Computed values

When Y2(CN2)3 in R-3c is calculated with DFT-HSE06, the κ_lat (a axis, 300 K, HSE06 BTE) is 2.76 W/(m·K), the κ_lat along the b axis at 300 K from the phonon Boltzmann equation in HSE06 is 2.76 W/(m·K), the c-axis lattice thermal conductivity at 300 K from the Boltzmann transport equation with HSE06 is 4.74 W/(m·K), the mean free path above which phonons carry half of the heat at 300 K (Boltzmann transport, HSE06) is 20.7 nm, the mean lattice contribution to the thermal conductivity at 300 K with all elements monoisotopic (Boltzmann equation, HSE06) is 3.42 W/(m·K) and the proportion of heat-carrying phonon scattering due to 4-phonon interactions at 300 K (Peierls-Boltzmann equation, HSE06 hybrid functional) is 41.7 %.
When Pt₇Ni₂ in P3̄1m is calculated with DFT-r2SCAN, the highest magnetic moment on any atom is 1.26 Bohr magnetons, the volume magnetization μ0M is 0.00 T, the absolute spin polarisation at the Fermi level is 0.00 % and the FM stabilisation energy against the most favourable competing order is -20 meV per magnetic atom.
When CN in Pnnm is calculated with Boltzmann equation in the hybrid HSE06, the proportion of lattice thermal conductivity due to interband phonon tunnelling at 300 K (Boltzmann transport, HSE06) is 0.02 %, the ratio of largest to smallest principal lattice thermal conductivity at 300 K from the phonon Boltzmann equation at the HSE06 level is 2.42, the lowest directional lattice thermal conductivity at 300 K from the Boltzmann transport equation with HSE06 is 397.58 W/(m·K), the phonon ⟨Γ/ω⟩ at 300 K (HSE06, BTE) is 0.10 % and the HSE06 lattice thermal conductivity κ_lat at 300 K, averaged over x, y and z is 608.9 W/(m·K).
We ran DFT-r2SCAN on AuSc₃O in I4/mcm and found that its bulk elastic modulus is 121 GPa.
When Pt₂Ho₂O₇ in Fd3̄m is calculated with DFT-r2SCAN, the BTE-calculated LTC along the a axis at 300 K using r2SCAN is 17.19 W/(m·K), the r2SCAN lattice thermal conductivity κL in the b direction at 300 K from the phonon Boltzmann equation is 17.19 W/(m·K), the c-axis lattice thermal conductivity at 300 K from the Boltzmann transport equation with r2SCAN is 17.19 W/(m·K), the phonon mean free path at which the normalized cumulative κL reaches 0.5 (BTE with r2SCAN, T = 300 K) is 199.0 nm, the Tr(κL)/3 of the isotopically pure material at 300 K (BTE, r2SCAN functional) is 17.22 W/(m·K) and the four-phonon scattering fraction for heat-carrying modes at 300 K from the Boltzmann transport equation with r2SCAN is 5.0 %.
We ran Boltzmann equation in r2SCAN, with Sn's mass set to 47.9 on SnLuSbO₆ in P312 (temperature: 300, mass of: Sn, mass: 47.9) and found that its directionally averaged κL at 300 K from the r2SCAN phonon BTE with one element's mass altered is 13.15 W/(m·K), its r2SCAN Boltzmann-transport lattice thermal conductivity κl along the best-conducting direction at 300 K after mass substitution on one element is 13.97 W/(m·K), its smallest principal component of the lattice thermal conductivity tensor at 300 K from the Boltzmann transport equation with r²SCAN and a modified mass for one element is 11.53 W/(m·K), its lattice thermal conductivity anisotropy κ_max/κ_min at 300 K with one element's mass changed (BTE, r2SCAN) is 1.21, its mean phonon thermal conductivity of the isotopically pure crystal at 300 K from the Boltzmann transport equation in r2SCAN, with the mass of one element altered is 13.22 W/(m·K) and its mean relative phonon linewidth at 300 K (BTE, r2SCAN, one element's mass changed) is 0.90 %.
We ran r2SCAN+rVV10 on SnPbCa₂Te₄ in R3̄m and found that its bulk elastic modulus is 43 GPa.
We ran DFT-r2SCAN on Al₁₂Pd₇Y₂ in P6̄ and found that its volume is 16.6 A^3/atom.